With ωB97X-D3(BJ), we obtain for the reactant adduct in the vapor-phase ligand-exchange step Ir(CH3)F5 + Al(CH3)3 → Ir(CH3)2F4 + Al(CH3)2F (quartet) a relative entropy at 298 K and 1 bar (vs. separated reactants) of -138.1 J/(mol K), a Σq_Hirshfeld (atoms of reactant 1) of -0.36 e and a total spin population on the atoms of the first reactant of 2.01.